{"formula": "α-gallium(III) nitride", "case": "F_N–Va_Ga complex, charge 0, spin 1/2, about C1 symmetry, nucleus: Ga with 4 N at 1.94 to 1.95 Å, 4.74 Å from the atom with the most spin", "xc": "HSE06", "⁶⁹Ga quadrupolar coupling constant CQ [MHz]": 1.41, "asymmetry parameter of the electric-field-gradient (EFG) tensor": 0.41, "net spin within the atom's Voronoi cell [electrons]": 0.003, "p-projected spin magnetization within the atom's PAW sphere [electrons]": 0.002, "d-projected spin magnetization within the atom's PAW sphere [electrons]": 0.001}
{"formula": "InGaZnO4", "sg": "P2/m", "case": "Hf on In's site next to a vacancy of In, Ga and Zn ordered in rows, charge -1, spin 1/2, on the In site with 6 O at a mean 2.19 Å and the In site with 6 O at a mean 2.19 Å, about C1 symmetry, nucleus: Ga with 5 O at 1.87 to 2.17 Å, 4.8 Å from the atom with the most spin", "xc": "PBEsol on HSE06 geometries", "⁶⁹Ga quadrupolar coupling constant CQ [MHz]": 7.28, "net spin within the atom's Voronoi cell [electrons]": 0.000}
{"formula": "β-Ga2O3", "sg": "C2/m", "case": "Al on Ga's site next to a vacancy of Ga, charge -1, spin 1, on the Ga site with 4 O at a mean 1.84 Å and the Ga site with 4 O at a mean 1.84 Å, about C2h symmetry, nucleus: Ga with 4 O at 1.82 to 1.86 Å, 4.28 Å from the atom with the most spin, mean of 2 alike", "xc": "DD-PBE0 on HSE06 geometries", "⁶⁹Ga quadrupolar coupling constant CQ [MHz]": 15.8, "net spin within the atom's Voronoi cell [electrons]": 0.000}